zinc-blende gallium arsenide (space group F-43m), Te on the As site, charge +1, atom: As with 4 Ga at 2.43 to 2.46 Å, 4.1 Å from the defect
functional: DFT (r2SCAN)
ground-state q_Bader(As): -0.66 e
defect-induced change in the Bader charge on arsenic: 0.01 e

CuAu-I ordered GaInAs2 (space group P-4m2), Zn on the Ga site complexed with an As vacancy, 0 charge state, (001) monolayer superlattice of In and Ga planes approximating the largely random alloy
functional: DFT (r2SCAN)
remark: the vacancy's electrons may be shared out unevenly
mean Bader charge on 2 As atoms at 2.9 Å from the defect centre: -0.72 e
mean Bader charge on 2 In atoms at 3.0 Å from the defect centre: 0.50 e
Bader atomic charge at a single As site (distance to defect centre: 3.1 Å): -0.72 e
Bader atomic charge at a single Ga site (distance to defect centre: 3.9 Å): 0.60 e
mean Bader charge on 2 As atoms at 4.2 Å from the defect centre: -0.67 e
mean Bader charge on 2 Ga atoms at 4.2 Å from the defect centre: 0.68 e

B3 aluminum arsenide, Zn on the Al site, charge -1, atom: As with 3 Al at 2.43 Å and 1 Zn at 2.46 Å, 2.5 Å from the defect
functional: DFT (r2SCAN)
ground-state q_Bader(As): -1.78 e
defect-induced change in the Bader charge on arsenic: 0.24 e